1. beta-silicon nitride (P6$_{3}$/m), Sn$_\text{Si}$, spin state with total moment 1 μB for defect charge -1 and 0 μB for defect charge -2: HSE06 hybrid DFT (remark: one charge is never the lowest (negative U); it has rearranged away from the named sites; one vibration describes it poorly; such barriers missed their lab check, and real ones can be far lower) classical capture barrier from the configuration-coordinate curves (electron capture at charge -1) 0.07 eV